Computed values

gaseous Al(nPr)Cl⁻ (singlet, anion of: chloro(propyl)aluminium) was studied in ωB97X-D3(BJ), where its distance from the aluminum centre to a ligand carbon atom equals 2.049 Å, its Al–Cl separation equals 2.303 Å and its C-Al-Cl bond angle equals 97 degrees.
the gas-phase Rh(CH2CHCH2)(CO)2···AlCl3 adduct formed prior to ligand exchange to RhCl(CO)2 and Al(CH2CHCH2)Cl2 (singlet state) was studied in ωB97X-D3(BJ), where its Al–C distance (bond formed in the reaction) equals 3.24 Å and its Mayer bond order of the new Al–C bond made by the reaction equals 0.00.
the gas-phase proton-transfer reaction AlH(CH$_{3}$)$_{2}$ + HCOOH → AlH(HCOO)(CH$_{3}$) + CH$_{4}$ was studied in ωB97X-D3(BJ), where its distance between the Al and C atoms of the reacting bond in the first reactant equals 1.95 Å, its Mayer's bond order for the reacting aluminum-carbon bond in the first-listed reactant equals 1.06, its atomic charge of Al in the first reactant from Hirshfeld population analysis equals 0.55 e, its internuclear distance of the reacting H–O bond in the second reactant equals 0.97 Å and its Mayer bond order (MBO) of the reactive H–O bond in the second reactant equals 0.95.
gaseous Al(CH2SiMe3)Cl2 was studied in PBE0-D3(BJ), where its interatomic distance between the central aluminum atom and the carbon atom of the ligand equals 1.915 Å, its interatomic distance between the central aluminum atom and the chlorine atom of the ligand equals 2.095 Å, its intrinsic atomic orbital (IAO) charge of the central Al atom equals 1.05 e and its net atomic charge of the central aluminum atom by Bader partitioning equals 2.35 e.
the prereaction complex for the ligand exchange Rh(CH$_{2}$CHCH$_{2}$)(CO)$_{2}$(g) + Al(CH$_{3}$)$_{3}$(g) → Rh(CH$_{3}$)(CO)$_{2}$(g) + Al(CH$_{2}$CHCH$_{2}$)(CH$_{3}$)$_{2}$(g) (multiplicity: singlet) was studied in ωB97X-D3(BJ), where its Al–C distance (bond formed in the reaction) equals 3.37 Å and its Mayer bond order of the new Al–C bond made by the reaction equals 0.00.
the gas-phase reaction Al(CH3CH(CH3)O)(CH3)2 + SiH(OSiH3)3 → AlH(CH3CH(CH3)O)(CH3) + Si(CH3)(OSiH3)3 (second reactant: a molecular model of a hydride; surface modeled: silica) was studied in ωB97X-D3(BJ), where its distance between the Al and C atoms of the reacting bond in the first reactant equals 1.95 Å, its Mayer's bond order for the reacting aluminum-carbon bond in the first-listed reactant equals 1.08, its atomic charge of Al in the first reactant from Hirshfeld population analysis equals 0.61 e, its internuclear distance of the reacting Si–H bond in the second reactant equals 1.47 Å, its Mayer bond order (MBO) of the reactive Si–H bond in the second reactant equals 0.97 and its partial atomic charge (Hirshfeld) on the reacting silicon of the second reactant equals 0.56 e.